Calculated properties

DFT-PBE gives zinc on the aluminum site in BaAlGe in P-6m2, No. 187 (under +2.25% of biaxial strain in the (0001) plane (on the ordered crystal's own axes), 1 in 8) a cell parameter a of 4.482 Å, a unit-cell edge length c of 5.087 Å, an average distance from the impurity site to the 3 nearest atoms of 2.570 Å and a volumetric strain based on volume per atom of -0.419 %.
DFT (LDA) gives arsenic on the germanium site (site 4 of 9) in Ge9Si in R3m, No. 160 (1 in 36) a cell parameter a of 3.978 Å, a unit-cell edge length c of 48.34 Å, an average distance from the impurity site to the 4 nearest atoms of 2.470 Å and a volumetric strain based on volume per atom of 0.895 %.
DFT-PBEsol predicts that Ti4AlCN2 in P3m1 has a cell parameter a of 2.996 Å and a unit-cell edge length c of 23.23 Å.
DFT-PBEsol gives TaSiC2 in P3m1, No. 156 a cell parameter a of 3.204 Å and a unit-cell edge length c of 16.41 Å.
DFT-PBE gives Pb2SSe in R-3m, No. 166 a cell parameter a of 4.322 Å and a unit-cell edge length c of 21.17 Å.
rVV10 predicts that PbAs2Se2Te2 in R-3m, No. 166 has a cell parameter a of 4.151 Å, a unit-cell edge length c of 40.16 Å, a density of 6.402 g cm⁻³, an average distance from each atom to its closest neighbor of 2.918 Å and a mean interlayer distance of 13.39 Å.
DFT-PBEsol gives Ta2V3Si in P6_3/mmc, No. 194 a cell parameter a of 4.874 Å, a unit-cell edge length c of 8.325 Å, a density of 10.52 g cm⁻³, an average distance from each atom to its closest neighbor of 2.564 Å and a minimum atomic pair distance r_min of 2.377 Å.
DFT-PBE gives silicon on the arsenic site in GaAlAsSb in R3m, No. 160 (under +0.8% of biaxial strain in the (0001) plane (on the ordered crystal's own axes), 1 in 7) a cell parameter a of 4.255 Å, a unit-cell edge length c of 20.69 Å, an average distance from the impurity site to the 4 nearest atoms of 2.474 Å and a volumetric strain based on volume per atom of 0.234 %.
DFT-PBE predicts that Ni2AuIn3 in Cmmm has a cell parameter a of 5.646 Å, a b lattice parameter of 9.192 Å, a unit-cell edge length c of 4.483 Å, a density of 9.404 g cm⁻³, an average distance from each atom to its closest neighbor of 2.696 Å and a mean interatomic distance between gold and its 10 nearest neighbouring atoms of 2.793 Å.
DFT-r2SCAN predicts that boron on the carbon site in B1 germanium carbide (1 in 16) has a cell parameter a of 4.363 Å, an average distance from the impurity site to the 6 nearest atoms of 2.229 Å and a volumetric strain based on volume per atom of 1.307 %.
DFT-PBE gives Ti2GaAl in Pmmm, No. 47 a cell parameter a of 2.823 Å, a b lattice parameter of 4.032 Å, a unit-cell edge length c of 5.614 Å, a density of 5.001 g cm⁻³, an average distance from each atom to its closest neighbor of 2.803 Å and a minimum atomic pair distance r_min of 2.798 Å.
DFT-PBEsol predicts that TiRh in R-3m, No. 166 has a cell parameter a of 2.927 Å, a unit-cell edge length c of 12.04 Å, a density of 8.403 g cm⁻³, an average distance from each atom to its closest neighbor of 2.624 Å and a minimum atomic pair distance r_min of 2.624 Å. In experiments on TiRh (phase not stated), the density is 8.31 g/cm³.